First-principles data

wurtzite ZnO [P63mc], Cu on Zn's site next to interstitial Li, charge 0, Cs symmetry, local vibrational mode: the 2nd highest of 7; r2SCAN meta-GGA (remark: its lab check passed, but had no case like this); harmonic frequency shift on replacing the defect's ⁷Li with ⁶Li 36.1 cm-1
wurtzite aluminum nitride [P6$_3$mc], N$_{\mathrm{i}}$–B$_{\mathrm{Al}}$ pair, charge +2, Cs symmetry, local vibrational mode: the highest of 5, shared by the defect's N and B; r2SCAN meta-GGA; ¹¹B→¹⁰B isotope shift of the harmonic frequency for the defect's B atom 25.7 cm-1; harmonic wavenumber shift Δν for ¹⁵N-for-¹⁴N substitution at the defect's nitrogen atom -24.4 cm-1
bixbyite In2O3 [Ia-3], Be on In's site, charge -1, C1 symmetry, local vibrational mode: the 3rd highest of 3 found about its light atoms, mostly of atoms other than the defect's Be, in a phonon gap; r2SCAN meta-GGA (remark: its lab check passed, but had no case like this); Δω$_{harm}$ (¹⁶O → ¹⁸O at an O site 1.66 Å from the defect Be) -6.2 cm-1
α-gallium nitride, Mg$_{\mathrm{Ga}}$–Fe$_{\mathrm{Ga}}$ pair, charge 0, Cs symmetry, local vibrational mode: the 3rd highest of 3, in a phonon gap; r2SCAN meta-GGA (remark: its lab check passed, but had no case like this); Δω$_{harm}$ (²⁴Mg → ²⁶Mg at the defect Mg) -4.6 cm-1
C [Fd-3m], Mg on C's site next to interstitial C, charge -2, C1 but nearly Cs symmetry, local vibrational mode: the highest of 2 found about its light atoms, mostly of atoms other than the defect's C; r2SCAN meta-GGA (remark: the defect has a further local mode, which wasn't calculated); ¹²C→¹³C isotope shift of the harmonic frequency at a nearby C atom -34.6 cm-1
4H-silicon carbide, N$_{\mathrm{i}}$–As$_{\mathrm{Si}}$ pair, 4H polytype, charge +1, C1 symmetry, local vibrational mode: the highest of 4, mainly a stretch of C-N; r2SCAN meta-GGA; harmonic wavenumber shift Δν for ¹⁵N-for-¹⁴N substitution at the defect's nitrogen atom -21.3 cm-1; harmonic wavenumber shift on replacing ¹²C with ¹³C at a neighboring site 1.35 Å from the defect N atom -28.6 cm-1